Simulation summary

When BiAc2Po (space group P4/mmm, No. 123) is calculated with anisotropic Eliashberg theory in PBEsol, the T_c (aniso. Eliashberg) is 0.0 K. When Hf5Te4 (space group I4/m) is calculated with r2SCAN+rVV10, the net spin moment is 0.0 μ_B/atom. We ran r2SCAN+U on CrLi2O3 (space group C2/c, No. 15) and found that its density ρ is 3.19 g/cc and its ΔE vs. competing phases is 3 meV atom⁻¹. We ran vdW-DF-cx on In2TlCl3 (space group Cmcm, No. 63) and found that its E_form is -1.0 eV atom⁻¹. When TaZrTe6 (space group P-1, No. 2) is calculated with r2SCAN+rVV10, the E_form is -0.6 eV atom⁻¹. We ran r2SCAN, from the optical spectrum on PdAs (space group Pm-3m, No. 221) and found that its plasma frequency ω_p of the free electrons is 8.19 eV. When Mg2LiRbTe3 (space group P3m1, No. 156) is calculated with HSE, the calculated direct band gap is 2.51 eV. We ran r²SCAN on NiMgO3 (space group R-3, No. 148) and found that its E_form is -1.7 eV atom⁻¹. We ran r2SCAN+rVV10 on HfO5C4 (space group P4/m, No. 83) (remark: without LO-TO splitting) and found that its maximum zone-center phonon frequency (no LO-TO splitting) is 1878 1/cm. When GaCuLi (space group P-3m1, No. 164) is calculated with a learned potential, quasi-harmonic to first order, on a structure that the potential relaxed and DFT didn't, the orientationally averaged coefficient of linear thermal expansion α at 300 K from a machine-learned interatomic potential is 24.7 ×10⁻⁶ K⁻¹, the Grüneisen γ (300 K, ML potential) is 1.77, the (∂P/∂T)_V at 300 K from a machine-learned interatomic potential is 4.99 MPa/K, the linear thermal expansion coefficient along the a axis at 300 K from a machine-learning potential is 25.5 ×10⁻⁶ K⁻¹, the linear thermal expansivity parallel to b at T = 300 K (machine-learned force field) is 25.5 ×10⁻⁶ K⁻¹ and the MLIP-predicted c-axis CTE at 300 K is 22.9 ×10⁻⁶ K⁻¹. We ran at 1064 nm, r2SCAN carried to HSE06's gap by Miller's rule on Ca2NO6H3 (space group P-62m, No. 189) and found that its d_max at 1064 nm for E(2ω) ∥ E(ω) is 0.80 pm/V, its orientationally averaged second-order non-linear coefficient d for a 1064 nm pump is 0.55 pm/V, its nonlinear optical figure of merit d²/n³ for phase matching at 1064 nm is 0.104 pm²/V² and its maximum phase-matched d_eff at 1064 nm is 0.69 pm/V. When Mg2SnCN4 (space group P-3m1, No. 164) is calculated with r2SCAN, averaged at 300 K, the average hole effective mass is 1.27 m₀. When zinc-blende GeSi (space group F-43m) is calculated with r2SCAN, quasi-harmonic to first order, the r2SCAN-calculated average linear thermal expansivity at T = 300 K is 4.5 ×10⁻⁶ K⁻¹, the average linear thermal expansion coefficient from 300 to 1000 K calculated with r2SCAN is 5.4 ×10⁻⁶ K⁻¹ and the r2SCAN-calculated mean Grüneisen constant at 300 K is 0.68. We ran r²SCAN on indium vanadate (space group I41/a, No. 88) and found that its calculated E_g is 2.1 eV. We ran HSE on RhLuO3 perovskite and found that its cell volume per atom is 11 Å^3/atom. When SnPbF2 (space group P63/mmc, No. 194) is calculated with HSE, the calculated E_g is 0.0 eV. We ran rev-vdW-DF2 on LiCa3F6 (space group R-3m) and found that its net spin moment is 0.0 μ_B/atom. We ran r²SCAN on copper barium tin sulfide (space group P3121, No. 152) and found that its density ρ is 4.58 g/cc, its ΔE vs. competing phases is -14 meV atom⁻¹ and its cohesive energy is 4.08 eV atom⁻¹. When BaCu2SnS4 (trigonal, P31) is measured, the density is 4.582 g/cm³ (calculated from X-ray cell). When Ir3Zn2Ge (space group P-3m1) is calculated with r²SCAN, the E_form is -0.3 eV atom⁻¹. We ran r²SCAN on ZnBaNa2 (space group P4mm, No. 99) and found that its density ρ is 2.89 g/cc, its cohesive energy is 1.42 eV atom⁻¹ and its Fermi-level density of states is 0.392 per eV per atom. We ran linear response in PBEsol on Tl2Hg2K (space group I4/mmm, No. 139) and found that its dimensionless e-ph coupling constant is 1.81. We ran r2SCAN+rVV10 on antimony telluroiodide (space group C2/m, No. 12) and found that its conduction-band density of states effective mass is 0.53 m₀, its minimum directional electron effective mass is 0.19 m₀, its maximum directional electron effective mass is 1.25 m₀, its energy separation to the next conduction band at the CBM is 0.87 eV, its m*_DOS,h is 1.19 m₀ and its smallest principal effective mass of holes is 0.66 m₀. When cadmium diarsenide (space group Pna21, No. 33) is calculated with HSE06+D3, the calculated direct band gap is 1.75 eV and the density ρ is 5.53 g/cc. Experimentally, CdAs2 (I4122) has a density of 5.8 g/cm³ (directly measured). When K3TbCl6 (space group R3) is calculated with r²SCAN, the ε(0) is 5.